DFT results

Crystal & Space group & Case & Method & Electron band mass [m_e] \\
\hline
InVO₄ & I4₁/a, no. 88 & +1.5% [110] uniaxial strain & GGA-PBEsol & 1.15 \\